We ran HSE06 hybrid DFT on Sn on Hf's site in monoclinic HfO2 (P21/c) (in its lowest form at each charge) (remark: not checked against measurements) and found that its lowest eigenvalue of the elastic dipole tensor in charge state -2, with the Fermi level at the VBM (positive for lattice expansion) is 15.2 eV, its elastic dipole tensor, middle principal component, q = -2, EF at VBM, positive if the defect expands the lattice is 17.4 eV and its highest elastic dipole principal value for the defect with charge -2, Fermi level at the top of the valence band (expansion positive) is 26.0 eV.

We ran r2SCAN meta-GGA on Al on Y's site next to interstitial H in cubic Y2O3 (Ia-3) (in its lowest form at each charge) (remark: the pair may not be bound; not checked against measurements) and found that its lowest eigenvalue of the elastic dipole tensor in charge state -1, with the Fermi level at the VBM (positive for lattice expansion) is -14.5 eV, its elastic dipole tensor, middle principal component, q = -1, EF at VBM, positive if the defect expands the lattice is -10.5 eV and its highest elastic dipole principal value for the defect with charge -1, Fermi level at the top of the valence band (expansion positive) is -8.2 eV.

When a vacancy on the O sublattice next to substitutional Ge on the Zr site in monoclinic zirconium(IV) oxide (P2_1/c, no. 14) (lowest-energy configuration for each charge state) is calculated with r2SCAN meta-GGA (remark: not checked against measurements), the minimum principal component of the elastic dipole tensor for q = 0 (positive = expansive) is 1.5 eV, the median of the three elastic dipole tensor eigenvalues for the defect with charge 0 (positive when the crystal tends to expand) is 5.0 eV and the elastic dipole tensor, max. principal value (q = 0, > 0 for expansion) is 5.8 eV.

We ran RPBE on substitutional Cr on the Cu site in theta-copper dialuminide (remark: not checked against measurements) and found that its lowest principal elastic dipole moment (positive sign: defect expands the lattice) is 0.6 eV, its second-largest principal component of the elastic dipole tensor (positive if the defect expands the lattice) is 2.4 eV and its maximum eigenvalue of the elastic dipole tensor Pij (positive = expansive) is 2.4 eV.

We ran HSE06 hybrid DFT on an interstitial Na atom next to a Ga substitutional in diamond cubic elemental silicon (Fd-3m, no. 227) (lowest-energy configuration for each charge state) and found that its minimum principal component of the elastic dipole tensor for q = 0 (positive = expansive) is 10.3 eV, its median of the three elastic dipole tensor eigenvalues for the defect with charge 0 (positive when the crystal tends to expand) is 10.3 eV and its elastic dipole tensor, max. principal value (q = 0, > 0 for expansion) is 10.9 eV.

We ran HSE06 hybrid DFT on Zn on Si's site in 3C-SiC (F-43m) (in its lowest form at each charge) (remark: not checked against measurements) and found that its lowest eigenvalue of the elastic dipole tensor in charge state -1, with the Fermi level at the VBM (positive for lattice expansion) is 3.7 eV, its elastic dipole tensor, middle principal component, q = -1, EF at VBM, positive if the defect expands the lattice is 10.3 eV and its highest elastic dipole principal value for the defect with charge -1, Fermi level at the top of the valence band (expansion positive) is 10.3 eV.

When an interstitial Ni atom in rock-salt magnesium monoxide (most stable configuration on the diffusion path) is calculated with HSE06 hybrid DFT (remark: not checked against measurements), the minimum principal component of the elastic dipole tensor for q = 0 (positive = expansive) is 13.7 eV, the median of the three elastic dipole tensor eigenvalues for the defect with charge 0 (positive when the crystal tends to expand) is 22.4 eV and the elastic dipole tensor, max. principal value (q = 0, > 0 for expansion) is 36.6 eV.

When Cr on In's site in bixbyite In2O3 (Ia-3) (in its lowest form at each charge) is calculated with r2SCAN meta-GGA (remark: the supercell may bias an open shell's anisotropy; not checked against measurements), the lowest eigenvalue of the elastic dipole tensor in charge state +1, with the Fermi level at the VBM (positive for lattice expansion) is -10.9 eV, the elastic dipole tensor, middle principal component, q = +1, EF at VBM, positive if the defect expands the lattice is -10.5 eV and the highest elastic dipole principal value for the defect with charge +1, Fermi level at the top of the valence band (expansion positive) is -9.9 eV.

We ran r2SCAN meta-GGA on an interstitial Zr atom in anatase titanium(IV) oxide (I4_1/amd, no. 141) (most stable configuration on the diffusion path) (remark: not checked against measurements) and found that its lowest eigenvalue of the elastic dipole tensor in charge state +4, with the Fermi level at the VBM (positive for lattice expansion) is 27.0 eV, its elastic dipole tensor, middle principal component, q = +4, EF at VBM, positive if the defect expands the lattice is 37.4 eV and its highest elastic dipole principal value for the defect with charge +4, Fermi level at the top of the valence band (expansion positive) is 39.7 eV.

We ran DFT (PBEsol) on an interstitial Ga atom in theta-aluminum(III) oxide (most stable configuration on the diffusion path) (remark: a rival form or path lies close; not checked against measurements) and found that its lowest eigenvalue of the elastic dipole tensor in charge state +1, with the Fermi level at the VBM (positive for lattice expansion) is 13.8 eV, its elastic dipole tensor, middle principal component, q = +1, EF at VBM, positive if the defect expands the lattice is 24.2 eV and its highest elastic dipole principal value for the defect with charge +1, Fermi level at the top of the valence band (expansion positive) is 37.5 eV.

We ran DFT (PBEsol) on substitutional Sb on the Mo site in α-moly disilicide (I4/mmm, no. 139) (remark: not checked against measurements) and found that its lowest principal elastic dipole moment (positive sign: defect expands the lattice) is 17.1 eV, its second-largest principal component of the elastic dipole tensor (positive if the defect expands the lattice) is 22.2 eV and its maximum eigenvalue of the elastic dipole tensor Pij (positive = expansive) is 22.2 eV.

When Li on Al's site next to Ti on Al's site in wurtzite AlN (P63mc) (in its lowest form at each charge) is calculated with r2SCAN meta-GGA (remark: not checked against measurements), the minimum principal component of the elastic dipole tensor for q = 0 (positive = expansive) is 1.9 eV, the median of the three elastic dipole tensor eigenvalues for the defect with charge 0 (positive when the crystal tends to expand) is 10.8 eV and the elastic dipole tensor, max. principal value (q = 0, > 0 for expansion) is 11.0 eV.